## Sc2Ge2Te5 (P-3m1), -1.2% biaxial strain in the (0001) plane
rev-vdW-DF2 results
strain energy per atom: 2.305 meV/atom
average of the two in-plane principal stresses (tension taken as positive): -1.053 GPa

## trigonal C$_2$PbSi (P3m1), -1.5% (10-10) biaxial strain, out-of-plane dimension fixed
PET-OMat-S (machine-learned potential) results
strain energy per atom: 7.545 meV/atom
average of the two in-plane principal stresses (tension taken as positive): -5.786 GPa